Simulation summary

| crystal | case | functional | remark | maximum depth d_max of Ne below the topmost host atom (negative above it) [Å] | minimum projectile–N separation during the impact [Å] | minimum projectile–Si separation during the impact [Å] | largest recoil energy imparted to any one silicon atom of the target [eV] | largest recoil energy imparted to any one nitrogen atom of the target [eV] |
|---|---|---|---|---|---|---|---|---|
| reconstructed clean β-Si3N4(0001) | one impact of a neutral 25 eV Ne atom, incident along the normal, on a line that passes 1.78 Å from N 0.8 Å below the top and 0.46 Å from Si 1.9 Å below the top, slab at 0 K | r2SCAN molecular dynamics | one trajectory, not a mean | 1.04 | 1.70 | 1.23 | 6.03 | 3.78 |